Computed values

* AgHg2AlTe4 (I-42m): r2SCAN+rVV10 average vibrational frequency of the silver atoms 78 1/cm, average vibrational frequency of the mercury atoms 59 1/cm, average vibrational frequency of the aluminum atoms 275 1/cm, average vibrational frequency of the tellurium atoms 109 1/cm
* CsPr(SO$_4$)$_2$ (Pnna): r2SCAN meta-GGA average vibrational frequency of the cesium atoms 61 1/cm, average vibrational frequency of the praseodymium atoms 130 1/cm, average vibrational frequency of the sulfur atoms 681 1/cm, average vibrational frequency of the oxygen atoms 505 1/cm
* Fr$_2$PdCl$_5$ (P4/mmm): r2SCAN+rVV10 average vibrational frequency of the francium atoms 44 1/cm, average vibrational frequency of the palladium atoms 171 1/cm, average vibrational frequency of the chlorine atoms 168 1/cm
* cubic Rb$_2$Te: r2SCAN+rVV10 average vibrational frequency of the rubidium atoms 66 1/cm, average vibrational frequency of the tellurium atoms 68 1/cm
* defect chalcopyrite ZnAl$_2$Se$_4$: r2SCAN meta-GGA average vibrational frequency of the zinc atoms 141 1/cm, average vibrational frequency of the aluminum atoms 314 1/cm, average vibrational frequency of the selenium atoms 151 1/cm
* Ca$_2$V$_2$O$_7$ (P$\bar{1}$): r2SCAN meta-GGA average vibrational frequency of the calcium atoms 202 1/cm, average vibrational frequency of the vanadium atoms 400 1/cm, average vibrational frequency of the oxygen atoms 433 1/cm
* Ag$_5$Al$_2$F$_{12}$ (C2/m): r2SCAN meta-GGA average vibrational frequency of the silver atoms 95 1/cm, average vibrational frequency of the aluminum atoms 439 1/cm, average vibrational frequency of the fluorine atoms 289 1/cm
* Cu$_2$SnS$_3$ (Cc): r2SCAN meta-GGA ⟨ω$_{ph}$⟩ 188 1/cm, equivalent Debye temperature for the first phonon frequency moment 361 K, widest gap in the phonon density of states 74 1/cm, zero-point vibrational energy (ZPVE) 35.0 meV/atom, specific heat capacity at constant volume c$_V$ (T = 298 K) 0.402 J/(g K) [expt.: Cu2SnS3 (phase not stated): Debye temperature = 214 K]
* BaFe$_2$P$_2$ (I4/mmm): r2SCAN meta-GGA ⟨ω$_{ph}$⟩ 208 1/cm, equivalent Debye temperature for the first phonon frequency moment 398 K, widest gap in the phonon density of states 23 1/cm, zero-point vibrational energy (ZPVE) 38.6 meV/atom, specific heat capacity at constant volume c$_V$ (T = 298 K) 0.363 J/(g K)
* BaHgO$_2$ (R$\bar{3}$m): r2SCAN meta-GGA average vibrational frequency of the barium atoms 98 1/cm, average vibrational frequency of the mercury atoms 86 1/cm, average vibrational frequency of the oxygen atoms 352 1/cm
* In$_2$SiO$_5$ (Pnnm): r2SCAN meta-GGA average vibrational frequency of the indium atoms 175 1/cm, average vibrational frequency of the silicon atoms 569 1/cm, average vibrational frequency of the oxygen atoms 478 1/cm
* KZn₂(BO₃)Cl₂ (R32): r2SCAN meta-GGA average vibrational frequency of the potassium atoms 98 1/cm, average vibrational frequency of the zinc atoms 186 1/cm, average vibrational frequency of the boron atoms 907 1/cm, average vibrational frequency of the oxygen atoms 512 1/cm, average vibrational frequency of the chlorine atoms 141 1/cm
* Ca(H$_2$SO$_4$)$_2$(HSO$_4$)$_2$ (P$\bar{1}$): r2SCAN+rVV10 average vibrational frequency of the calcium atoms 224 1/cm, average vibrational frequency of the hydrogen atoms 1597 1/cm, average vibrational frequency of the sulfur atoms 676 1/cm, average vibrational frequency of the oxygen atoms 508 1/cm
* La(SeO3)F (P21/m): r2SCAN meta-GGA average vibrational frequency of the lanthanum atoms 138 1/cm, average vibrational frequency of the selenium atoms 249 1/cm, average vibrational frequency of the oxygen atoms 399 1/cm, average vibrational frequency of the fluorine atoms 196 1/cm
* RuAl2 (I4/mmm): r2SCAN meta-GGA average vibrational frequency of the ruthenium atoms 199 1/cm, average vibrational frequency of the aluminum atoms 314 1/cm
* Ca$_2$MnGeO$_6$ (P2$_1$/c): r2SCAN+U average vibrational frequency of the calcium atoms 226 1/cm, average vibrational frequency of the manganese atoms 335 1/cm, average vibrational frequency of the germanium atoms 268 1/cm, average vibrational frequency of the oxygen atoms 434 1/cm
* Na$_8$Cu$_5$O$_{10}$ (Cm): r2SCAN meta-GGA average vibrational frequency of the sodium atoms 200 1/cm, average vibrational frequency of the copper atoms 243 1/cm, average vibrational frequency of the oxygen atoms 396 1/cm
* MgFeCrO4 (P4122): r2SCAN+U average vibrational frequency of the magnesium atoms 346 1/cm, average vibrational frequency of the iron atoms 246 1/cm, average vibrational frequency of the chromium atoms 318 1/cm, average vibrational frequency of the oxygen atoms 464 1/cm
* BaNb$_4$O$_6$ (P4/mmm): r2SCAN meta-GGA ⟨ω$_{ph}$⟩ 320 1/cm, equivalent Debye temperature for the first phonon frequency moment 613 K, widest gap in the phonon density of states 51 1/cm, zero-point vibrational energy (ZPVE) 59.4 meV/atom, specific heat capacity at constant volume c$_V$ (T = 298 K) 0.365 J/(g K)
* RbZn$_2$(BO$_3$)Cl$_2$ (R32): r2SCAN meta-GGA average vibrational frequency of the rubidium atoms 68 1/cm, average vibrational frequency of the zinc atoms 185 1/cm, average vibrational frequency of the boron atoms 904 1/cm, average vibrational frequency of the oxygen atoms 510 1/cm, average vibrational frequency of the chlorine atoms 142 1/cm
* Gd$_6$IrO$_{12}$ (R$\bar{3}$): r2SCAN meta-GGA average vibrational frequency of the gadolinium atoms 138 1/cm, average vibrational frequency of the iridium atoms 196 1/cm, average vibrational frequency of the oxygen atoms 405 1/cm
* MnF$_2$ (Pa$\bar{3}$): r2SCAN+U average vibrational frequency of the manganese atoms 192 1/cm, average vibrational frequency of the fluorine atoms 266 1/cm
* Ba2AuBi (Fm-3m): r2SCAN+rVV10 average vibrational frequency of the barium atoms 73 1/cm, average vibrational frequency of the gold atoms 32 1/cm, average vibrational frequency of the bismuth atoms 67 1/cm
* InAlCr$_2$O$_6$ (R3): r2SCAN+U average vibrational frequency of the indium atoms 180 1/cm, average vibrational frequency of the aluminum atoms 395 1/cm, average vibrational frequency of the chromium atoms 322 1/cm, average vibrational frequency of the oxygen atoms 488 1/cm
* Gd$_3$CuGeS$_7$ (P6$_3$): r2SCAN meta-GGA average vibrational frequency of the gadolinium atoms 100 1/cm, average vibrational frequency of the copper atoms 146 1/cm, average vibrational frequency of the germanium atoms 216 1/cm, average vibrational frequency of the sulfur atoms 249 1/cm
* Li$_2$BeSiS$_4$ (I$\bar{4}$): r2SCAN meta-GGA average vibrational frequency of the lithium atoms 330 1/cm, average vibrational frequency of the beryllium atoms 474 1/cm, average vibrational frequency of the silicon atoms 398 1/cm, average vibrational frequency of the sulfur atoms 260 1/cm
* HfCuSi$_2$ (P4/nmm): r2SCAN meta-GGA average vibrational frequency of the hafnium atoms 130 1/cm, average vibrational frequency of the copper atoms 176 1/cm, average vibrational frequency of the silicon atoms 292 1/cm
* KNaThF$_6$ (P$\bar{3}$): r2SCAN meta-GGA average vibrational frequency of the potassium atoms 135 1/cm, average vibrational frequency of the sodium atoms 178 1/cm, average vibrational frequency of the thorium atoms 133 1/cm, average vibrational frequency of the fluorine atoms 259 1/cm
* ThSe$_3$ (P2$_1$/m): r2SCAN+rVV10 average vibrational frequency of the thorium atoms 105 1/cm, average vibrational frequency of the selenium atoms 138 1/cm
* Cd3ZnO4 (P-43m): r2SCAN meta-GGA average vibrational frequency of the cadmium atoms 119 1/cm, average vibrational frequency of the zinc atoms 176 1/cm, average vibrational frequency of the oxygen atoms 405 1/cm
* Y$_2$(CN$_2$)$_3$ (R$\bar{3}$c): r2SCAN meta-GGA average vibrational frequency of the yttrium atoms 176 1/cm, average vibrational frequency of the carbon atoms 863 1/cm, average vibrational frequency of the nitrogen atoms 574 1/cm
* mullite-type Bi$_2$Al$_4$O$_9$: r2SCAN meta-GGA average vibrational frequency of the bismuth atoms 116 1/cm, average vibrational frequency of the aluminum atoms 447 1/cm, average vibrational frequency of the oxygen atoms 479 1/cm